| Formula | Case | Theory | Remark | Energy of the transition state relative to the gas-phase reactant [eV] |
|---|---|---|---|---|
| reaction Ir(CH2CHCHCH2)(Cp)* → Ir(cyclo[CCHCHCHCH])(CH2CHCHCH2)* + H* on Ir(211) precovered with 7.7 NH per nm² | A = 1.82 nm² | rev-vdW-DF2 | this method missed its lab check on clean surfaces' barriers; any barrier to entering the layer is left out | -0.77 |